Formula; Space group; System; Theory; Remark; Migration barrier for interstitial Cu along the easiest path [eV]
E-type Gd2Si2O7; #62; -; r2SCAN (on a learned potential's structures, which DFT didn't relax again where its forces were small, with any size correction from that potential's own relaxations); -; 1.615
rhombohedral Ba4PtO6; #167; -; r2SCAN (on a learned potential's structures, which DFT didn't relax again where its forces were small, with any size correction from that potential's own relaxations); -; 0.889
rhombohedral SrBi3Fe3TiO12; #146; -; r2SCAN+U (on a learned potential's structures, which DFT didn't relax again where its forces were small, with any size correction from that potential's own relaxations); -; 0.997
cubic Mg2GeO4; #227; ion: Cu, by: interstitial, directions: 1; r2SCAN+U (on a learned potential's structures, which DFT didn't relax again where its forces were small, with any size correction from that potential's own relaxations); -; 0.201
monoclinic Na2FeAlSi4O12; #5; -; r2SCAN+U (on a learned potential's structures, which DFT didn't relax again where its forces were small, with any size correction from that potential's own relaxations); -; 0.84
monoclinic Ca2Ti3O8; #12; -; r2SCAN (on a learned potential's structures, which DFT didn't relax again where its forces were small, with any size correction from that potential's own relaxations); -; 0.562
Al4ZrO8; C2/m; ion: Cu, by: interstitial, directions: 1; r2SCAN (on a learned potential's structures, which DFT didn't relax again where its forces were small, with any size correction from that potential's own relaxations); -; 0.097
orthorhombic Tm2GeO5; #62; -; r2SCAN (on a learned potential's structures, which DFT didn't relax again where its forces were small, with any size correction from that potential's own relaxations); -; 0.133
ilmenite-type ZnTiO3; R-3; ion: Cu, by: interstitial, directions: 1; r2SCAN+U (on a learned potential's structures, which DFT didn't relax again where its forces were small, with any size correction from that potential's own relaxations); -; 0.738
monoclinic LaPO; #11; ion: Cu, by: interstitial, directions: 1; r2SCAN (on a learned potential's structures, which DFT didn't relax again where its forces were small, with any size correction from that potential's own relaxations); here with no correction for the supercell's size; 0.365
cubic SrTiO3; -; ion: Cu, by: interstitial, directions: 1; r2SCAN (on a learned potential's structures, which DFT didn't relax again where its forces were small, with any size correction from that potential's own relaxations); -; 1.136
davemaoite (CaSiO3); #221; -; r2SCAN (on a learned potential's structures, which DFT didn't relax again where its forces were small, with any size correction from that potential's own relaxations); -; 1.034